We ran hybrid DFT (HSE06) on tetragonal Ag₂MgTiSe₄ (I4̄) and found that its optical dielectric constant is 6.64, its index of refraction (n) is 2.58, its birefringence Δn is 0.078, its reflectivity below the band gap is 0.194 and its electronic dipole polarizability is 32.0 Å³ per formula unit.
When tetragonal KLiSe (P4/nmm) is calculated with DFT (r2SCAN), the Li–Se nearest-neighbor distance is 2.64 angstrom and the K–Li nearest-neighbor distance is 3.32 angstrom.
We ran HSE06 + spin-orbit coupling on valence-band holes in spinel Y₂MgS₄ and found that its S (300 K, doping 1e+18 cm⁻³) is 581 μV/K, its S (300 K, doping 1e+19 cm⁻³) is 384 μV/K, its S (300 K, doping 1e+20 cm⁻³) is 200 μV/K and its S (300 K, doping 1e+21 cm⁻³) is 80 μV/K.
We ran r2SCAN and PBEsol on orthorhombic RbGd₂CuS₄ (Cmcm) and found that its max. polar LO freq. is 325 cm⁻¹.
We ran r2SCAN + spin-orbit coupling on valence-band holes in orthorhombic Sr₄RhNbO₈ (Cmmm) and found that its S (900 K, doping 1e+18 cm⁻³) is 771 μV/K, its S (900 K, doping 1e+19 cm⁻³) is 573 μV/K, its S (900 K, doping 1e+20 cm⁻³) is 375 μV/K and its S (900 K, doping 1e+21 cm⁻³) is 182 μV/K.
When monoclinic Ca₂ZnPN (P2₁/m) is calculated with HSE06 + spin-orbit coupling, the Seebeck coefficient along the maximum-conductivity direction at zero doping and T = 900 K is 732 μV/K, the S (undoped, second-best conducting axis, 900 K) is -71 μV/K and the S (undoped, third-best conducting axis, 900 K) is -351 μV/K.
When orthorhombic Ba₂CrS₃ (Pnma) (T = 300 K) is calculated with r2SCAN+rVV10, the 100 × F_cubic/F_harmonic at classical thermal displacements is 23, the four-phonon share of heat-carrying phonon scattering in per cent is 7 and the off-diagonal contribution to lattice thermal conductivity in percent is 8.
When wurtzite-kesterite Ag₂ZnSiS₄ is calculated with DFT (r2SCAN), the maximum longitudinal piezoelectric stress coefficient is 0.33 C/m², the max. longitudinal piezo coefficient d is 5.8 pC/N, the maximum shear piezoelectric coefficient d is 9.8 pC/N, the magnitude of the hydrostatic piezoelectric coefficient dh is 1.0 pC/N, the maximum longitudinal piezoelectric voltage coefficient is 72.6 mV m/N and the max. thickness-mode k² is 1.2 %.